formula, symmetry, functional, "band centre from the valence band top (filled shells, Cl 3p) [eV]"
monoclinic GaIrCl6, "C2, No. 5", r2SCAN+rVV10, -3.33